Formula  Space group  Case  Method  Remark  Result
K₂CrMnF₈  P2₁/c, monoclinic  -  DFT (r2SCAN)  -  net magnetization 0.58 μ_B/atom
MoSeTe  -  sheet  WC  doubtful  average electron effective mass 0.64 m0
TiNbAs₂Cl₂  P2/m, monoclinic  -  SevenNet-l3i5 (machine-learned potential)  -  bulk modulus 18 GPa
Ta2TiC3  Immm  -1% biaxial strain in the (010) plane  DFT (PBE)  -  a-axis lattice constant 3.104 angstrom; lattice parameter b 4.451 angstrom; lattice parameter c 9.312 angstrom; mass per unit volume 11.51 g/cm^3; mean distance to the closest neighbouring atom 2.181 angstrom; shortest Ti–neighbor distance in the first coordination shell 2.176 angstrom
CoCuTe₃  C2/m, monoclinic  -  rev-vdW-DF2  -  a-axis lattice constant 6.708 angstrom; lattice parameter b 3.878 angstrom; lattice parameter c 17.08 angstrom; mass per unit volume 7.621 g/cm^3; mean distance to the closest neighbouring atom 2.581 angstrom; conventional unit cell angle β 97.62 deg
Ru₃Ge₂  P-6m2, hexagonal  -  DFT (PBEsol)  doubtful: the average over energy may be far from the value at the Fermi level itself, and can even change the other way  electronic density of states near the Fermi level (within about 0.2 eV) 1.181 states/eV per atom
In₃Ga₅Se₈  -  2D form, under an in-plane biaxial strain of +1%  DFT (LDA)  doubtful  directional harmonic mean hole mass ⟨1/m_h*⟩⁻¹ 3.607 m0
CrCl₃  -  2D form  DFT (LDA)  -  largest local magnetic moment (spin contribution) 2.693 μ_B